Computed values

## In2ZnSr2 (C2/m), neutral Zn vacancy, 30 atoms per supercell
PBEsol results
electronic density of states near the Fermi level (within about 0.4 eV): 0.707 states/eV per atom

## ScCaB4 (P6/mmm), Lu-on-Sc substitution, 1 out of 4
r2SCAN+rVV10 results
electronic density of states near the Fermi level (within about 0.4 eV): 0.219 states/eV per atom

## TlAgFr2I6 (Fm-3m)
PBEsol results
electronic density of states near the Fermi level (within about 0.4 eV): 0.460 states/eV per atom

## Al6Ni2RhPt3 (I4mm)
r2SCAN+rVV10 results
electronic density of states near the Fermi level (within about 0.4 eV): 0.364 states/eV per atom

## CoBa3C4 (P-1)
PBEsol results
electronic density of states near the Fermi level (within about 0.4 eV): 0.461 states/eV per atom

## Ru6MnV5 (Cmmm)
PBEsol results
remark: not the ground state
electronic density of states near the Fermi level (within about 0.4 eV): 1.188 states/eV per atom
DOS spin polarization near E_F: 3.84 %
Voigt–Reuss–Hill shear modulus: 95.49 GPa
polycrystalline Young's modulus (Hill): 255.8 GPa
max. atomic spin moment m_s: 3.346 Bohr magnetons
VRH Poisson's ratio: 0.340

## FeY6Te2 (P-62m), Se-on-Te substitution, 1 out of 6
HSE06 results
electronic density of states near the Fermi level (within about 0.4 eV): 0.634 states/eV per atom
DOS spin polarization near E_F: 13.24 %
net spin magnetisation per cell: 5.363 Bohr magnetons
max. atomic spin moment m_s: 2.945 Bohr magnetons

## BiNi2ZrSc4 (Fmmm), Pb-on-Bi substitution, 1 out of 4
optPBE-vdW results
electronic density of states near the Fermi level (within about 0.4 eV): 1.135 states/eV per atom